Computed values

At the r²SCAN+rVV10 level, Au3Zn3Ga4 [Im-3m] shows a formation energy from the elements of -0.16 eV atom⁻¹.